Calculated properties

Task: estimate the HSE06 on r²SCAN geometries result for an O atom (of a hydroxyl; neighbours In at 2.15 Å (which has 6 O), In at 2.18 Å (6 O), In at 2.54 Å (6 O); H at 0.993 Å; 0.99 Å from the defect) at interstitial H (charge +1; as a hydroxyl; nearest metals In at 2.6 Å, Zn at 2.6 Å, In at 2.7 Å, In at 2.9 Å and In at 3.0 Å) in amorphous oxide of In and Zn in the atomic ratio 1:1 (remark: such values missed their lab check; a learned potential made the glass; includes a lasting rearrangement of the glass).
Answer: ¹⁷O quadrupolar coupling constant C_Q -4.75 MHz and EFG asymmetry parameter η 0.69

Task: estimate the ωB97M-V//ωB97X-D3(BJ) result for gaseous MnI(CO)5⁺ (doublet, cation of: pentacarbonyliodomanganese).
Answer: electronic energy of the sextet relative to the doublet 0.21 eV

Task: estimate the ωB97M-V//ωB97X-D3(BJ) result for gaseous CoMe(CO)⁺ (cation of: carbonyl(methyl)cobalt).
Answer: 2S+1 (ground state) 4

Task: estimate the rev-vdW-DF2 result for surface decomposition of CH2CHC* to CHCHC* + H* on the Al termination of Al3Ti(110).
Answer: length of the breaking C-H bond in the transition state 1.60 Å, imaginary frequency of the transition state (magnitude, rigid slab) 1095 cm⁻¹, transition-state net Bader charge of the adsorbate -2.90 e and change in forward activation energy on including zero-point energy -0.22 eV

Q: What does collision-limit rate theory on ωB97M-V//ωB97X-D3(BJ) give for gas-phase ligand exchange between Ni(TMEDA)Cl2 and AlH3 to give NiH(TMEDA)Cl and AlH2Cl (tmeda: tetramethylethylenediamine) (remark: not checked against measurements; no saddle was found, and the real rate may be far lower; a ground state's spin is unsure; the pair may be trapped as a complex)?
A: The upper limit to log₁₀ k at 100 °C (high-pressure limit, k in cm³ molecule⁻¹ s⁻¹) is -9.5, the upper limit to log₁₀ k at 200 °C (high-pressure limit, k in cm³ molecule⁻¹ s⁻¹) is -9.4, the upper limit to log₁₀ k at 300 °C (high-pressure limit, k in cm³ molecule⁻¹ s⁻¹) is -9.4 and the upper limit to log₁₀ k at 400 °C (high-pressure limit, k in cm³ molecule⁻¹ s⁻¹) is -9.3.

Q: What does r²SCAN+rVV10 give for the reaction Mo(PhEt)2 → C16H19Mo* + H* (by C-H scission, on the surface's metal atoms; Mo(PhEt)2 = bis(ethylbenzene)molybdenum) at a full inhibitor layer of butylphosphonic acid (bound by BuPO3H2 → PC4H10O3* + ½ H2; 5.6 per nm²), less one molecule per cell, on pristine TiN(100) (1.78 nm² cell) (remark: not checked against measurements; from a constrained structure, not a true saddle)?
A: The transition-state energy relative to the separated reactants is 2.71 eV and the change in transition-state energy due to the inhibitor (inhibited − uninhibited, most favorable site on each) is 2.78 eV.

Task: estimate the r²SCAN-D4//PBE0-D3(BJ) result for the gas-phase reaction Ti(NMe2)2 → Ti(NMe2) + NMe2 (remark: not checked against measurements).
Answer: bond-breaking enthalpy at 298 K 337.0 kJ/mol

Task: estimate the ωB97M-V//ωB97X-D3(BJ) result for gaseous Mg(NEt2)(OH) (name: (diethylamido)(hydroxo)magnesium) (remark: not checked against measurements).
Answer: ionization energy without geometry relaxation 7.40 eV, adiabatic IE 7.18 eV, adiabatic electron affinity (EA_a) 0.13 eV and first VDE of the corresponding monoanion 0.85 eV

Q: What does ωB97X-D3(BJ) give for gaseous Al(SiCl3)Cl2 (name: dichloro(trichlorosilyl)aluminium)?
A: The r(Al-Si) is 2.410 Å, the distance from the aluminum centre to a ligand chlorine atom is 2.075 Å, the chlorine–aluminum–chlorine angle is 120 °, the smallest Cl–Al–Si bond angle is 119 ° and the θ_max(Cl–Al–Si) is 121 °.

Q: What does HSE06+rVV10 on r²SCAN+rVV10 geometries give for one Cu atom on free-standing monolayer h-BN with a single B vacancy, at 2% biaxial tension (remark: not checked against measurements; leaving the opening costs more)?
A: The barrier to cross the sheet from its landing position is 0.64 eV.

Q: What does TASK on r²SCAN geometries give for β-Ga2O3 (space group C2/m) doped with 1.6×10²¹ cm⁻³ Ge (4.17% substitution on the Ga sublattice) (periodic array of neutral dopants, site beside 4 O, at the undoped r2SCAN lattice, site symmetry m, no spin-orbit coupling) (remark: not checked against measurements; another form is close in energy, and other methods may prefer it)?
A: The no. of mobile electrons per dopant atom is 1.

Task: estimate the ωB97M-V//ωB97X-D3(BJ) result for the gas-phase dissociative electron attachment e⁻ + NHEt → MeCH=NH + H⁻ (parent molecule: ethylaminyl radical) (remark: not checked against measurements).
Answer: reaction threshold energy from thermochemistry at 0 K 0.35 eV

Q: What does optB88-vdW//rev-vdW-DF2 give for the RuCl2* + H* -> RuCl* + HCl* step on the Ru/Si-terminated CsCl-type RuSi(110) slab (remark: this method puts whole depositions too far uphill)?
A: The reaction energy with each species adsorbed separately is 1.27 eV.

Task: estimate the RPBE//rev-vdW-DF2 result for an adlayer of N(CH3)2 on Si-terminated TaSi2(10-12) (1.53 nm² cell) (remark: not checked against measurements; the surface itself rearranges).
Answer: integral formation energy per adsorbate at 4.6 nm⁻² coverage, vs. CH4(g), NH3(g) and H2(g) 2.39 eV, integral formation energy per adsorbate at 5.2 nm⁻² coverage, vs. CH4(g), NH3(g) and H2(g) 2.65 eV and integral formation energy per adsorbate at 5.9 nm⁻² coverage, vs. CH4(g), NH3(g) and H2(g) 2.94 eV

Task: estimate the HSE06-D3(BJ)//r²SCAN+rVV10 with a CCSD(T) cluster correction result for the etch step (*Si)3SiH + CF3(g) → (*Si)3Si• + CHF3(g) (CF3• taking H) on H/Si(111) at a coverage of one H on every top-layer Si atom (1.15 nm² cell) (remark: this method missed its lab check on barriers; no saddle was found; semilocal DFT tends to lower or remove radicals' barriers; the barrier from the intact adsorbed state is unknown).
Answer: effective activation energy Ea,eff (largest rise from any state to any subsequent state, desorption included) 0.13 eV

Task: estimate the ωB97M-V//ωB97X-D3(BJ) result for the gas-phase dissociation Zr(MeCp)Me⁻ → Zr(MeCp) + CH3⁻ (remark: not checked against measurements; a ground state's spin is unsure).
Answer: ΔE_diss(0 K) 3.43 eV

Task: estimate the r2SCAN result for Tc at the Ga position in GaN (ground-state configuration in each charge state) (remark: not checked against measurements).
Answer: charge-state transition level (+/0) referenced to the VBM 1.96 eV, dε(+1/0)/dP, referenced to the VBM 0 meV/GPa and linear pressure coefficient of E_CBM − ε(+1/0) 35 meV/GPa

Q: What does PBEsol on rescaled r²SCAN geometries give for a freestanding 3.11 nm (111) film of nickel disilicide (Fm-3m, no. 225) (30 atomic layers, both faces Si-terminated and cut 0.78 Å above the next Ni layer) (remark: not checked against measurements)?
A: The E − E_bulk per atom at 0 K is 0.064 eV/atom and the surface excess energy based on nominal area at 0 K is 1.23 J/m².

Task: estimate the r²SCAN with HSE06 band edges result for Ga_Pb in PZT 50/50 (R3m, no. 160) (on the 3a site with 9 O neighbours at a mean 2.77 Å, with the pure elements as reservoirs) (remark: not checked against measurements).
Answer: formation energy with the Fermi level at midgap 0.46 eV and defect charge state q (EF at midgap) 1 e

Task: estimate the harmonic transition-state theory on rev-vdW-DF2 result for the reaction chain-C6* → 2 CCC* on Si-terminated tetragonal MoSi2(112) (chain-C6: a chain of bare carbon atoms) (remark: this method missed its lab check on barriers).
Answer: base-10 logarithm of the forward reaction rate constant in s⁻¹ at 200 °C -13.7, base-10 logarithm of the forward reaction rate constant in s⁻¹ at 300 °C -8.9 and base-10 logarithm of the forward reaction rate constant in s⁻¹ at 400 °C -5.5

Q: What does r2SCAN give for polar orthorhombic ZrO2 (space group Pca2_1) with compensating V_O on 1.56% of O sites and Al on 6.25% of cation sites, the dopants filling adjacent cation planes normal to the b axis in turn (stress-free, Zr30Al2O63 cell, single domain, axis 1 the long one and 3 along the polarization as counted from fluorite) (remark: not checked against measurements)?
A: The d33 piezoelectric coefficient is -2.8 pm/V, the d31 piezoelectric coefficient is -6.2 pm/V, the d32 piezoelectric coefficient is -2.4 pm/V, the d15 piezoelectric coefficient is -5.4 pm/V, the d24 piezoelectric coefficient is 12.9 pm/V and the effective piezoelectric coefficient d33,f of a clamped film along c is -4.74 pm/V.

Task: estimate the ωB97M(2)//PBE0-D3(BJ) result for gaseous RuBr3.
Answer: energy of the sextet relative to the quartet 35.6 kJ/mol and energy of the doublet relative to the quartet 38.1 kJ/mol

Q: What does transition-state theory on optB88-vdW//r²SCAN+rVV10 give for MoOCl4 adsorbed on a full inhibitor layer of (dimethylamino)trimethylsilane (bound by SiMe3(NMe2) → SiC5H14N* + ½ H2; 2.0 per nm²), less one molecule per cell, on bare W(110) surface (1.48 nm² cell, gas at 10 Pa) (remark: not checked against measurements; with estimated vibrations)?
A: The log₁₀ of the equilibrium fractional surface coverage of the undissociated molecule at 400 °C, reactions excluded is 0.0.

Task: estimate the transition-state theory on rev-vdW-DF2//r²SCAN+rVV10 result for 1,2,4-triazole adsorbed on bare Mo(110) surface (1.12 nm² cell) (remark: this method missed its lab check on desorption).
Answer: Arrhenius desorption activation energy of the intact molecule at 250 °C 2.11 eV, base-10 logarithm of the rate constant for desorption of the intact molecule in s⁻¹ at 150 °C -6.7, base-10 logarithm of the rate constant for desorption of the intact molecule in s⁻¹ at 250 °C -1.8, base-10 logarithm of the rate constant for desorption of the intact molecule in s⁻¹ at 350 °C 1.4 and base-10 logarithm of the rate constant for desorption of the intact molecule in s⁻¹ at 450 °C 3.7

Task: estimate the rev-vdW-DF2 result for a layer of adsorbed acetylacetonate ligands on the Al/Sc-terminated Al3Sc(111) surface (2.03 nm² cell, acac: acetylacetonate) (remark: not checked against measurements).
Answer: integral formation energy per adsorbate at 0.5 nm⁻² coverage, vs. CH4(g), H2O(g) and H2(g) 2.88 eV, integral formation energy per adsorbate at 1.0 nm⁻² coverage, vs. CH4(g), H2O(g) and H2(g) 2.93 eV, integral formation energy per adsorbate at 1.5 nm⁻² coverage, vs. CH4(g), H2O(g) and H2(g) 2.99 eV, integral formation energy per adsorbate at 2.0 nm⁻² coverage, vs. CH4(g), H2O(g) and H2(g) 3.00 eV, integral formation energy per adsorbate at 2.5 nm⁻² coverage, vs. CH4(g), H2O(g) and H2(g) 3.11 eV and integral formation energy per adsorbate at 3.0 nm⁻² coverage, vs. CH4(g), H2O(g) and H2(g) 3.21 eV

Task: estimate the HSE06-D3(BJ)//r²SCAN+rVV10 result for the reaction O-SiH(NMe2)2* + H → O-SiH(NMe2)(NMeCH2)* + H2 (hydrogen abstraction by a radical; following O-H* + SiH(NMe2)3 → O-SiH(NMe2)2* + HNMe2; the grafted Si is bonded to one O of the surface) on hydroxylated α-cristobalite SiO2(101) with 4.9 single silanols per nm² (1.63 nm² cell) (remark: not checked against measurements).
Answer: activation barrier relative to the adsorbed state 0.13 eV, transition-state energy relative to the separated reactants 0.17 eV, Eb,rev referenced to the adsorbed products 0.51 eV and Ea,overall incl. desorption (largest energy increase from any state to a later one) 0.17 eV

Q: What does ωB97M-V//ωB97X-D3(BJ) give for the gas-phase dissociation Si(iPr)3 → Si(iPr)2 + iPr (remark: not checked against measurements)?
A: The bond dissociation energy at 0 K is 2.23 eV.

Task: estimate the r²SCAN+rVV10 result for a shorted capacitor of wurtzite Al0.67Sc0.33N (0001) between Rh(110) electrodes (8 cation planes thick, ordered alloy with zigzag chains of the rarer cation, fcc Rh strained to fit the film, abrupt single-domain model) (remark: not checked against measurements).
Answer: second in-plane principal strain ε2 of the electrode lattice-matched to the film (tension positive) -3.1 % and max. principal electrode strain for lattice matching to the film (tensile > 0) 5.0 %

Task: estimate the B3LYP-D4/C-PCM with no outer waters result for aqueous [MoO2(C6H5O2)2] (distorted octahedral, singlet, ligand bound by 2 phenolic O and 2 phenolic OH, protonated at coordinated phenolic O ×2; ligand, in any protonation state: catecholate).
Answer: internuclear distance between the most positively charged H and the O bonded to it 0.972 Å, zero point energy EZP 535.4 kJ/mol and coordination number of molybdenum 6

Task: estimate the rev-vdW-DF2 result for CH3CH(CH3)CH3 adsorbed on the (100) facet of RuAl with Al as the terminating layer (remark: this method missed its lab check).
Answer: surface binding energy of the adsorbate, Eb (negative if bound) -0.37 eV and energy of formation from CH4(g) and H2(g) 1.53 eV

Task: estimate the r²SCAN+rVV10 result for the reaction [C5H7O2]* + Ru(EtCp)(dmpd) → dmpd* + [C5H7O2]Ru(EtCp) (Ru(EtCp)(dmpd) = (2,4-dimethylpentadienyl)(ethylcyclopentadienyl)ruthenium) at a full inhibitor layer of acetylacetone (enol) (bound by Hacac + NH2* → C5H7O2* + NH3; 3.4 per nm²), less one molecule per cell, on amorphous Si3N4 surface with 4.3 NH2 nm⁻² and 4.3 NH nm⁻² (1.16 nm² cell) (remark: not checked against measurements; from a constrained structure, not a true saddle; its edge-sharing tetrahedra may be unusually reactive; one patch of a glass that a learned potential made; the slab has a lower form).
Answer: transition-state energy relative to the separated reactants 6.27 eV

Q: What does collision-limit rate theory on PBE0-D3(BJ)//ωB97X-D3(BJ) give for the vapor-phase conversion of TaI5 and BH3 into TaHI4 and BH2I by exchange of ligands (remark: not checked against measurements; no saddle was found, and the real rate may be far lower; one step's saddle wasn't found in DFT)?
A: The upper limit to log₁₀ k at 100 °C (high-pressure limit, k in cm³ molecule⁻¹ s⁻¹) is -11.0, the upper limit to log₁₀ k at 200 °C (high-pressure limit, k in cm³ molecule⁻¹ s⁻¹) is -10.3, the upper limit to log₁₀ k at 300 °C (high-pressure limit, k in cm³ molecule⁻¹ s⁻¹) is -9.9 and the upper limit to log₁₀ k at 400 °C (high-pressure limit, k in cm³ molecule⁻¹ s⁻¹) is -9.6.